Computed values

Crystal & Space group & Case & Theory & Work function [eV] \\
\hline
La$_8$SnBi$_5$ & I$\bar{4}$ & (110) surface, La termination above Bi & r²SCAN+rVV10 & 3.10 \\
Zr$_6$ON & R$\bar{3}$ & (0001) surface, 3 Zr termination above N & r²SCAN & 4.26 \\